| Compound | System | Method | Remark | Result |
|---|---|---|---|---|
| thermal atomic layer deposition of rhodium on Rh(211) from alternating pulses of Rh(EtCp)(cod) and NH₃ | doses: 10 Pa for 2 s then 100 Pa for 10 s, with 5 s purges, cod: 1,5-cyclooctadiene | a mean-field microkinetic model on optB88-vdW//rev-vdW-DF2 (worse than guessing on published processes) | this model missed its lab check; every site acts as a step edge in the model; the precursor already loosens a ligand as it lands; the model has no sink for the precursor's carbon, so any that stays limits growth; no growth of Rh, with solid C favoured; that may be false, as this functional puts deposition too far uphill; the cycles swing, perhaps falsely, and their mean is taken | net Rh atom uptake per ALD cycle at 300 °C 0.018 atoms/nm² |
| thermal ALD of RhAl on Al/Rh-terminated RhAl(110) from [RhCl(PF3)2]2, then Al(C2H5)3 | doses: 10 Pa for 2 s then 100 Pa for 10 s, with 5 s purges | a mean-field microkinetic model on RPBE//rev-vdW-DF2 (worse than guessing on published processes) | this model missed its lab check; growth from the precursor alone may be false; no growth of RhAl, with solid C favoured; that may be false, as this functional puts deposition too far uphill; not yet steady | net Rh atom uptake per ALD cycle at 200 °C 0.070 atoms/nm²; net Rh atom uptake per ALD cycle at 300 °C 0.029 atoms/nm²; net Rh atom uptake per ALD cycle at 400 °C 0.022 atoms/nm² |